First-principles data

regular Al-O bond near the Al₂O₃/4H-SiC(0001) interface, 1.3 Å into the amorphous Al2O3 from interface 1, the Si face, (0001), of 4H-SiC against Al2O3, total charge 0, reaction: among the atoms of Al-O + HF, a step that breaks O-H and forms O-H by RPBE (remark: one path at one site in one model; a more direct path may be much lower; not checked against measurements) → forward reaction barrier 1.08 eV, reverse activation energy 0.71 eV
amorphous In-Ga oxide (In:Ga = 1:5), O atom (bonded to 3 Ga; 3.03 Å from the defect) at an O vacancy (charge 0; the missing O was bonded to 1 In and 2 Ga; nearest metals Ga at 1.5 Å, Ga at 1.7 Å, In at 2.2 Å, Ga at 3.5 Å and Ga at 3.6 Å) by HSE06 on r2SCAN geometries (remark: such values missed their lab check; a learned potential made the glass) → oxygen-17 quadrupolar coupling C_Q 5.38 MHz